First-principles data

La3RhIn3Sn2 intermetallic in P-62m was studied in MGGAC, where its calculated E_g equals 0.00 eV.